compound	space group	case	functional	remark	result	measured
Ti2Zn3Sn	I4/mmm	-	DFT (r2SCAN)	-	density 7.04 g/cm³; energy above competing phases 25 meV/atom; cohesive energy 3.11 eV/atom; states at Fermi level 0.48 per eV per atom	-
ZnNb2Te4	F-43m	-	r2SCAN+rVV10	-	volume 27.2 Å³ per atom	-
CoPb	P4/nmm	-	DFT (r2SCAN)	-	formation energy 0.09 eV per atom	-
CrFe2NiB4	Pmma	-	DFT (r2SCAN)	-	bulk modulus 267 GPa	-
YCrNbO6	Pna21	-	r2SCAN+U	-	largest atomic moment 1.68 μB; magnetisation 0.23 T; lead of parallel spins over the best other order 6 meV per magnetic atom	-
K4Mo2O5(O2)3	P1	without spin polarization	r2SCAN+rVV10	-	formation energy -1.77 eV per atom	-
NiAlAsSe	P3m1	-	r2SCAN+rVV10	-	density 5.33 g/cm³; energy above competing phases 76 meV/atom; cohesive energy 4.18 eV/atom; states at Fermi level 0.25 per eV per atom	-
InCrO3	R3c	-	a test of r2SCAN's magnetic order (no splitting calculated)	not an altermagnet	mean altermagnetic splitting in HSE06 0.000 eV	-
Ba4MnFeNbSbO12	P42mc	-	DFT (r2SCAN)	-	shear modulus 86 GPa; Young's modulus 214 GPa	-
Sc2WTe5	P63/mmc	-	r2SCAN+rVV10	-	density 6.82 g/cm³; energy above competing phases 163 meV/atom; cohesive energy 4.45 eV/atom; states at Fermi level 0.06 per eV per atom	-
NbCrCo2	Fm-3m	-	DFT (r2SCAN)	-	largest atomic moment 2.62 μB; magnetisation 1.11 T; size of the spin polarisation at Fermi level 90 %; lead of parallel spins over the best other order 64 meV per magnetic atom	-
NiPtGeO5	P-1	-	r2SCAN+U	-	density 8.40 g/cm³; energy above competing phases 35 meV/atom	-
Li2Lu3Si3	Cmcm	-	DFT (r2SCAN)	-	formation energy -0.60 eV per atom	-
Cu2Co3O4	P2	-	r2SCAN+U	-	volume 12.0 Å³ per atom	-
SnO2 (tin dioxide)	P-31m	-	r2SCAN+U+rVV10	-	calculated least direct gap 1.56 eV	SnO2 (P42/mnm): band gap = 3.6 eV (bulk)
Ti3C	P63/mmc	(0001) surface	DFT (r2SCAN)	-	surface energy 1.87 J/m²	-
CaCeEuYBi2Au2O12	P1	-	a learned potential, on a structure that the potential relaxed and DFT didn't	-	volume by a learned potential, on a structure that it relaxed and DFT didn't 14.13 Å³ per atom; formation energy by a learned potential, on a structure that it relaxed and DFT didn't -2.180 eV per atom; energy above rivals by a learned potential, on a structure that it relaxed and DFT didn't 67 meV per atom	-
Sc6Ge	C2/m	-	DFT (r2SCAN)	-	formation energy -0.28 eV per atom	-
Fe7Ge	Im-3m	(100) surface	r2SCAN+rVV10	-	surface energy 2.61 J/m²	-
BiAuO(SO4)	C2/c	-	r2SCAN+rVV10	-	magnetic moment 0.00 μB per atom	-
Hf2Ge	I4/mcm	-	DFT (r2SCAN)	-	magnetic moment 0.00 μB per atom	-
ordered FeGe0.2Si0.8	R-3m	-	DFT (r2SCAN)	-	magnetic moment 0.00 μB per atom	-
Ag3InGeO5	P21/m	-	r2SCAN+rVV10	-	calculated least direct gap 0.60 eV	-
L12 triiron aluminide(110)	-	-	DFT (r2SCAN)	-	work function 4.17 eV	-